First-principles data

- (0001) face of beta-Si3N4 carrying 6.0 NH2 sites and 6.0 NH sites per nm², band of the symmetric N-C stretch of CH3 bonded to N (one mode per cell) at the reacting site after the step N-H* + Mo(NtBu)2(NMe2)2 → N-Mo(NtBu)2(NMe2)* + HNMe2, slab model with a cell area of 1.5 nm²: rev-vdW-DF2 (remark: such values missed their lab check in r2SCAN+rVV10; the product may have lower forms) harmonic frequency 954 cm-1
- As vacancy in the interfacial region between HfO2 and the In-terminated InAs(001) substrate, at 8.1 Å into InAs off interface 1, the cation-terminated InAs (001) upper face bordering HfO2, with bonds to 4 In: HSE (remark: one site in one model) net spin polarization N↑ − N↓ in charge state 0 1 μB, d_min(In–In) across the vacancy, q = 0 3.21 angstrom, largest Hirshfeld-projected spin on any one atom, an In atom, charge state 0 0.23 μB